DFT results

r2SCAN+rVV10 predicts that a top Mn atom (originally bonded to 5 Cl) carrying 1 CF3COO (the surface has 1 Cl fewer) on MnCl$_{2}$(10-14) (1.58 nm^2 surface supercell) has a QTAIM charge of the Mn atom of 1.45 e, an overall QTAIM (Bader) charge of the ligands of -0.84 e, a displacement of the Mn atom away from the surface of 0.24 angstrom, a shortest bond length between the Mn atom and the surface of 2.37 angstrom and a number of remaining Mn–surface bonds of 4.

r2SCAN meta-GGA gives the $\mathrm{Mn_{B}}$ defect in zinc-blende boron nitride (remark: this charge state isn't settled) a net atomic charge of Mn from Bader analysis, defect charge state +1 of 1.50 e and a net atomic charge of Mn from Bader analysis, defect charge state 0 of 1.30 e.

r2SCAN+rVV10 gives interstitial Mn in rhombohedral Sb2Te3 (space group R-3m) a net atomic charge of Mn from Bader analysis, defect charge state +2 of 0.98 e.

r2SCAN meta-GGA predicts that the $\mathrm{Mn_{Ta}}$ defect in anosovite-type tantalum(V) nitride (8f position, CN = 6 (N), average neighbour distance 2.09 Å) has a net atomic charge of Mn from Bader analysis, defect charge state +1 of 1.75 e, a net atomic charge of Mn from Bader analysis, defect charge state -1 of 1.73 e and a net atomic charge of Mn from Bader analysis, defect charge state -2 of 1.60 e.